Simulation summary

FeB-type zirconium monosilicide (1 1 0), 8.3 Å thick film; SG4; work function φ 3.85 eV
Cd2Zn5S6Se in R3m, neutral Zn-site vacancy (site 2 of 5), supercell size: 42 atoms; r²SCAN; average outward displacement of the defect's nearest neighbors 0.001 Å; maximum host-atom displacement 0.228 Å